{"formula": "non-crystalline GeSe", "case": "reaction Ge-Ge + H2 → Ge-H + H-Ge of one molecule with one Ge-Ge bond, attack on Ge bonded to 2 Se and 1 Ge at one representative 2.72 Å bond, displacing Ge bonded to 2 Se and 2 Ge at 114°, 115° and 127° to the breaking bond", "xc": "PBE0-D3(BJ) on r²SCAN+rVV10 geometries", "remark": "not checked against measurements; a learned potential made the glass", "encounter complex energy relative to the infinitely separated molecule and glass [eV]": -0.07}
{"formula": "non-crystalline WO3", "case": "reaction W-O + HBr → W-Br + H-O of one molecule with one W-O bond, typical W–O site, d = 1.69 Å, attacked W coordinated by 5 O, leaving O coordinated by 1 W", "xc": "PBE0-D3(BJ) on r²SCAN+rVV10 geometries", "remark": "not checked against measurements; a learned potential made the glass; its cells are open ones, with large voids; the search is unsure in glasses with a metal", "encounter complex energy relative to the infinitely separated molecule and glass [eV]": -0.51}
{"formula": "amorphous SiOCN with 11 at.% H (Si40O40N18C10H14 model)", "case": "reaction Si-O + HCl → Si-Cl + H-O of one molecule with one Si-O bond, single reaction site chosen for low E_TS and low E_product, 1.63 Å bond, first shell of attacked Si: 4 O, of leaving O: 2 Si, θ(Si–O–Si) = 144°", "xc": "r²SCAN on r²SCAN+rVV10 geometries", "remark": "not checked against measurements; the glass is a bond-switching model", "encounter complex energy relative to the infinitely separated molecule and glass [eV]": -0.28}
{"formula": "borophosphosilicate glass with three B and two P to 14 Si (modelled as Si28B6P4O75)", "case": "reaction P=O + HCl → P(Cl)-OH of one molecule with one P=O bond, at one 1.45 Å bond picked for a low transition state, with the attacked P bonded to 4 O, and the double bond's O to 1 P", "xc": "PBE0-D3(BJ) on r²SCAN+rVV10 geometries", "remark": "not checked against measurements; the glass is a bond-switching model", "encounter complex energy relative to the infinitely separated molecule and glass [eV]": -0.48}
{"formula": "silicon-rich a-SiN:H ([H] = 13 at.%, cell composition Si52N56H16)", "case": "reaction Si-H + NH3 → Si-NH2 + H2 of one molecule with one Si-H bond, at one 1.48 Å bond picked as typical, with the attacked Si bonded to H at 1.48, N at 1.75, N at 1.76 and Si at 2.25 Å, and the leaving H to 1 Si", "xc": "r²SCAN+rVV10", "remark": "not checked against measurements; the glass is a bond-switching model", "encounter complex energy relative to the infinitely separated molecule and glass [eV]": -0.41}
{"formula": "amorphous SiO_x network with stoichiometry x = 1.75 (represented by Si40O70)", "case": "reaction Si-O + HBr → Si-Br + H-O of one molecule with one Si-O bond, cleavage of one 1.63 Å bond selected for a low-lying TS, attacked Si coordinated to 3 O and 1 Si, departing O to 2 Si, bond angle 129° at that O", "xc": "PBE0-D3(BJ) on r²SCAN+rVV10 geometries", "remark": "not checked against measurements; the glass is a bond-switching model", "encounter complex energy relative to the infinitely separated molecule and glass [eV]": -0.44}